Relaxed structures from a DFT study of these cases:
- an As dangling bond (backed by two Ga and one Al) with added F near the interface of Al2O3 on As-terminated GaAs(001)
- an As dangling bond (backed by two Ga and one Al) near the interface of Al2O3 on As-terminated GaAs(001)

They can include metastable forms and reference structures, such as a clean host or a free molecule. Learned potentials proposed many of the starting structures, and made any amorphous part.

A periodic cell (Al56As56FGa48H3O78, charge -2), relaxed in HSE06:
242
Lattice="11.3358 0 0 0 11.3358 0 -0.0883 -0.3394 31.3893" pbc="T T T"
H 8.177 2.019 0.025
As 7.107 0.939 0.313
As 3.697 3.603 0.304
As 7.537 7.376 0.262
As 2.397 7.635 0.297
As 0.889 0.425 0.367
As 10.389 10.06 0.576
As 4.114 9.367 0.81
Ga 8.726 5.417 1.321
Ga 5.651 2.586 1.519
Ga 11.329 2.646 1.535
Ga 3.045 5.561 1.624
Ga 0.396 8.254 1.71
Ga 5.933 8.186 1.916
Ga 2.739 11.025 1.935
Ga 8.598 11.198 1.923
As 7.198 4.034 2.919
As 1.496 4.069 2.998
As 10.092 6.809 2.952
As 4.286 1.205 3.101
As 10.072 1.279 3.229
As 4.455 6.757 3.257
As 7.232 9.704 3.289
As 1.468 9.625 3.419
Ga 2.888 2.659 4.482
Ga 8.538 2.67 4.491
Ga 0.066 5.384 4.475
Ga 8.7 8.2 4.513
Ga 5.864 5.312 4.556
Ga 2.987 8.172 4.646
Ga 5.706 11.127 4.569
Ga 0.043 11.134 4.681
As 1.528 1.22 6.002
As 7.156 1.207 5.964
As 4.344 3.979 5.98
As 9.975 4.026 5.973
As 1.489 6.761 5.986
As 7.235 6.805 5.969
As 9.993 9.644 6.035
As 4.35 9.672 6.023
Ga 0.057 2.59 7.389
Ga 5.731 2.569 7.406
Ga 2.916 5.378 7.41
Ga 8.594 5.41 7.431
Ga 0.1 8.212 7.397
Ga 5.787 8.23 7.381
Ga 2.911 11.092 7.42
Ga 8.541 11.08 7.393
As 9.977 1.153 8.823
As 1.478 3.974 8.848
As 7.146 3.986 8.837
As 4.333 6.829 8.817
As 10.009 6.824 8.849
As 1.489 9.639 8.827
As 7.155 9.653 8.847
As 4.334 1.158 8.855
Ga 5.734 5.412 10.246
Ga 0.038 11.027 10.233
Ga 2.891 2.554 10.265
Ga 8.549 2.558 10.254
Ga 0.053 5.381 10.263
Ga 2.899 8.225 10.253
Ga 8.572 8.222 10.254
Ga 5.743 11.076 10.267
As 1.46 1.098 11.646
As 7.17 1.132 11.719
As 4.31 4.008 11.671
As 9.918 4.007 11.69
As 1.472 6.782 11.686
As 7.164 6.801 11.695
As 9.948 9.63 11.703
As 4.306 9.665 11.667
Ga -0.023 2.495 12.993
Ga 5.754 8.269 13.044
Ga 5.755 2.617 13.073
Ga 2.872 5.37 13.136
Ga -0.011 8.143 13.083
Ga 2.886 11.058 13.111
Ga 8.511 5.384 13.214
Ga 8.557 11.03 13.19
As 1.411 3.828 14.416
As 1.432 9.549 14.444
As 10.01 1.134 14.538
As 4.313 1.238 14.457
As 4.364 6.865 14.473
As 7.09 9.592 14.603
As 7.095 3.941 14.662
As 9.954 6.789 14.655
Ga 5.707 -0.15 15.893
Ga 11.265 5.088 15.894
Ga 2.89 8.223 15.879
Ga 0.156 11.011 15.911
Ga 2.842 2.536 15.964
Ga 5.541 5.354 16.005
Ga 8.571 2.466 16.071
Ga 8.573 8.272 16.131
As 1.98 6.116 16.962
As 3.736 10.243 17.143
As 9.601 10.204 17.165
As 1.911 0.646 17.384
As 3.736 4.398 17.407
As 7.058 1.079 17.539
As 10.166 3.627 17.49
As 7.074 6.701 17.527
H 5.96 2.169 17.675
H 1.56 6.418 18.376
Al 8.69 5.176 18.612
Al 9.984 9.812 19.445
Al 4.19 10.216 19.517
O 9.697 6.067 19.744
Al 6.329 7.346 19.751
O 10.827 8.294 19.98
O 4.983 8.665 20.017
O 5.278 0.239 20.108
O 8.345 10.083 20.124
O 8.153 4.269 20.151
O 2.514 10.248 20.178
O 2.68 1.93 20.323
O 2.16 7.414 20.286
Al 7.224 0.069 20.357
Al 1.124 9.016 20.43
O 0.022 10.604 20.44
Al 1.433 0.515 20.485
O 5.428 3.196 20.451
O 5.066 6.205 20.491
O 8.21 1.543 20.592
Al 4.4 1.736 20.617
O 0.212 1.907 20.652
O 0.304 4.576 20.685
Al 3.873 7.499 20.75
Al 7.202 3.013 20.835
O 7.673 7.699 20.827
O 2.79 4.619 20.859
Al 1.497 5.842 20.889
Al 1.48 3.208 21.023
Al 9.833 4.713 20.974
Al 9.527 7.378 20.958
Al 4.541 4.64 21.181
Al 9.936 1.603 21.329
Al 7.796 9.165 21.927
O 9.626 3.212 22.09
O 9.655 6.01 22.212
O 9.537 8.849 22.168
O 0.999 8.983 22.199
O 7.156 10.858 22.153
O 1.729 0.567 22.331
O 4.37 1.625 22.38
Al 10.871 10.056 22.43
O 10.088 0.333 22.514
O 3.695 7.664 22.48
O 6.948 2.824 22.606
O 1.269 6.302 22.59
O 4.789 4.451 22.892
O 4.109 10.191 22.899
O 1.42 3.388 22.958
Al 3.366 0.327 23.063
Al 2.007 7.852 23.081
O 6.597 8.469 23.201
Al 4.859 8.76 23.324
Al 8.504 2.993 23.441
Al 5.385 2.567 23.475
Al 1.299 1.736 23.644
Al 7.449 0.162 23.795
Al 1.241 5.009 23.819
Al 9.434 5.876 23.946
O 8.584 1.479 24.243
O 11.137 10.255 24.214
O 8.367 4.452 24.346
O 5.971 0.85 24.457
O 2.711 1.063 24.524
O 8.656 7.35 24.471
Al 9.989 0.336 24.581
Al 4.494 4.992 24.65
O 8.583 10.348 24.584
O 11.243 1.71 24.654
O 10.986 5.307 24.672
O 2.7 5.546 24.673
O 1.997 8.452 24.711
Al 6.656 7.609 24.868
O 4.859 3.241 24.971
O 6.179 5.878 25.026
O 4.854 8.196 24.983
Al 9.032 8.826 25.384
Al 0.702 9.462 25.45
Al 7.375 4.813 25.827
Al 3.405 8.93 25.896
O 4.188 10.522 25.982
Al 5.569 0.271 26.109
Al 2.808 0.478 26.215
O 7.49 8.476 26.294
O 10.635 8.694 26.313
O 1.841 10.305 26.415
O 10.21 0.402 26.49
Al 11.226 1.889 26.467
O 4.113 4.947 26.518
Al 10.711 5.068 26.536
O 8.83 5.555 26.56
Al 2.689 5.939 26.583
O 1.65 1.816 26.777
Al 4.66 3.285 26.751
O 4.387 1.428 26.884
O 10.463 3.385 26.913
O 1.039 5.53 26.922
O 6.473 3.739 26.954
O 3.091 7.629 27.041
O 6.852 -0.037 27.156
Al 7.616 8.395 28.035
Al 11.006 8.615 28.148
Al 10.224 0.204 28.269
Al 8.696 5.599 28.341
O 3.646 3.085 28.416
Al 1.721 2.333 28.496
O 10.425 5.446 28.46
O 7.318 6.709 28.476
O 11.109 1.687 28.594
Al 6.7 3.538 28.743
O 0.922 7.547 28.655
O 9.309 8.551 28.659
O 0.114 10.275 28.657
Al 4.364 1.333 28.813
Al 6.836 0.061 28.912
O 8.36 3.988 28.896
Al 0.897 5.662 28.924
O 2.8 5.778 28.88
Al 2.804 7.644 28.886
O 6.093 1.927 29.025
Al 10.483 3.466 28.954
O 0.964 3.801 29.008
O 2.575 0.86 29.054
O 5.018 -0.281 29.225
O 8.759 -0.091 29.159
O 4.736 7.741 29.316
O 2.837 9.437 29.261
O 7.015 9.457 29.308
O 5.569 4.849 29.365
Al 1.659 10.718 29.524
Al 3.812 4.461 29.587
Al 6.018 6.556 29.742
Al 4.569 9.47 29.855
Al 8.697 9.651 30.064
F 0.558 5.786 30.607
As 9.71 3.299 31.385
